DFT results

Formula	System	Functional	Remark	Initial-state Ga 1s binding-energy shift (relative to its element's mean in the defect-free film) [eV]	Initial-state Ga 1s binding-energy shift (relative to the same atom without the defect) [eV]
amorphous In-Ga-Zn oxide (In:Ga:Zn = 1:4:1)	Ga atom (bonded to 5 O; 3.94 Å from the defect) at an O vacancy (charge 0; the missing O was bonded to 1 In, 1 Ga and 2 Zn; nearest metals Zn at 1.7 Å, In at 1.7 Å, Zn at 1.8 Å, Ga at 2.4 Å and Ga at 3.6 Å)	r²SCAN	not checked against measurements; a learned potential made the glass; with the core hole its sign may differ	0.10	-0.03
a-In-Ga-O (cation ratio In:Ga = 1:2)	Ga atom (bonded to 5 O; to 6 O without the defect; 2.31 Å from the defect) at an O vacancy (charge 0; the missing O was bonded to 3 Ga; nearest metals Ga at 1.6 Å, Ga at 1.7 Å, Ga at 2.3 Å, Ga at 2.9 Å and Ga at 3.1 Å)	r²SCAN	not checked against measurements; a learned potential made the glass; with the core hole its sign may differ	0.33	0.26
amorphous In-Ga oxide (In:Ga = 1:5)	Ga atom (bonded to 5 O; to 4 O without the defect; 2.62 Å from the defect) at interstitial H (charge -1; as a hydroxyl; nearest metals Ga at 2.6 Å, Ga at 2.6 Å, Ga at 2.7 Å, Ga at 2.8 Å and Ga at 3.0 Å)	r²SCAN	not checked against measurements; a learned potential made the glass; metals trap two of the electrons, and in HSE06 such forms are almost never as stable as charge +1; includes a lasting rearrangement of the glass; without the cell's charged background, about 0.2 eV higher per unit of positive charge; with the core hole its sign may differ	0.04	0.08
a-Ga-Zn-O (cation ratio Ga:Zn = 1:5)	Ga atom (bonded to 4 O; 3.69 Å from the defect) at an O vacancy (charge 0; the missing O was bonded to 4 Zn; nearest metals Zn at 1.5 Å, Zn at 1.8 Å, Zn at 1.9 Å, Zn at 2.5 Å and Zn at 3.3 Å)	r²SCAN	not checked against measurements; a learned potential made the glass; with the core hole its sign may differ	0.31	0.11
amorphous Ga-Zn oxide (Ga:Zn = 5:1)	Ga atom (bonded to 4 O; 3.98 Å from the defect) at an O vacancy (charge 0; the missing O was bonded to 3 Ga; nearest metals Ga at 1.5 Å, Ga at 1.6 Å, Ga at 2.1 Å, Ga at 3.6 Å and Ga at 3.7 Å)	r²SCAN	not checked against measurements; a learned potential made the glass; with the core hole its sign may differ	-0.17	-0.14
a-InGaZnO₄ obtained at a quenching rate of 270 K ps⁻¹	Ga atom (bonded to 4 O; 3.41 Å from the defect) at interstitial H (charge +1; as a hydroxyl; nearest metals Zn at 2.6 Å, In at 2.6 Å, In at 2.7 Å, Zn at 2.9 Å and Ga at 3.2 Å)	r²SCAN	not checked against measurements; a learned potential made the glass; includes a lasting rearrangement of the glass; without the cell's charged background, about 0.2 eV higher per unit of positive charge; with the core hole its sign may differ	0.17	0.08
amorphous In-Ga-Zn oxide (In:Ga:Zn = 4:1:1)	Ga atom (bonded to 4 O; 3.60 Å from the defect) at an O vacancy holding one H (charge +1; as H on metal; the missing O was bonded to 2 In, 1 Ga and 1 Zn; nearest metals Ga at 1.6 Å, Zn at 2.1 Å, In at 2.4 Å, In at 2.5 Å and Ga at 3.2 Å)	r²SCAN	not checked against measurements; a learned potential made the glass; without the cell's charged background, about 0.2 eV higher per unit of positive charge; with the core hole its sign may differ	-0.01	0.12
non-crystalline In–Ga–Zn oxide with [In]:[Ga]:[Zn] = 1:1:2	Ga atom (bonded to 4 O; 3.73 Å from the defect) (the higher in shift of 2 such) at an O vacancy with one H 4.8 Å away (charge -1; as H on metal; the missing O was bonded to 1 In and 2 Zn; the metals nearest to the vacant site are In at 1.4 Å, Zn at 2.0 Å, Zn at 2.5 Å, Zn at 3.1 Å and Zn at 3.3 Å)	r²SCAN	not checked against measurements; a learned potential made the glass; metals trap two of the electrons, and in HSE06 such forms are almost never as stable as charge +1; without the cell's charged background, about 0.2 eV higher per unit of positive charge; with the core hole its sign may differ	0.26	-0.10
amorphous In-Ga-Zn oxide (In:Ga:Zn = 3:1:1)	Ga atom (with a share of the trapped electrons; neighbours O at 1.89, 1.91 and 1.95 Å; nearest metal In at 2.66 Å; 1.62 Å from the defect) at an O vacancy holding one H (charge -1; as H on metal; the missing O was bonded to 3 In and 1 Ga; nearest metals Ga at 1.6 Å, In at 1.8 Å, In at 2.3 Å, In at 2.7 Å and In at 3.4 Å)	r²SCAN	not checked against measurements; a learned potential made the glass; metals trap two of the electrons, and in HSE06 such forms are almost never as stable as charge +1; without the cell's charged background, about 0.2 eV higher per unit of positive charge; with the core hole its sign may differ	0.29	0.23
non-crystalline In–Ga–Zn oxide with [In]:[Ga]:[Zn] = 3:2:1	Ga atom (bonded to 4 O; 3.89 Å from the defect) at an O vacancy (charge 0; the missing O was bonded to 1 In, 1 Ga and 2 Zn; nearest metals In at 1.7 Å, Zn at 1.9 Å, Zn at 2.2 Å, Ga at 2.6 Å and In at 3.6 Å)	r²SCAN	not checked against measurements; a learned potential made the glass; includes a lasting rearrangement of the glass; with the core hole its sign may differ	-0.23	-0.04
a-In-Ga-O (cation ratio In:Ga = 1:1)	Ga atom (bonded to 4 O; to 5 O without the defect; 2.15 Å from the defect) at an O vacancy holding one H (charge +1; as H on metal; the missing O was bonded to 1 In and 2 Ga; nearest metals Ga at 1.6 Å, In at 2.1 Å, Ga at 2.1 Å, In at 3.5 Å and Ga at 3.7 Å)	r²SCAN	not checked against measurements; a learned potential made the glass; without the cell's charged background, about 0.2 eV higher per unit of positive charge; with the core hole its sign may differ	0.29	0.26
amorphous In-Ga-Zn oxide (In:Ga:Zn = 2:3:1)	Ga atom (bonded to 4 O; 2.95 Å from the defect) at an O vacancy (charge +2; the missing O was bonded to 2 In and 2 Ga; nearest metals Ga at 2.2 Å, In at 2.4 Å, In at 2.5 Å, Ga at 3.0 Å and Ga at 3.3 Å)	r²SCAN	not checked against measurements; a learned potential made the glass; without the cell's charged background, about 0.2 eV higher per unit of positive charge; with the core hole its sign may differ	-0.04	-0.23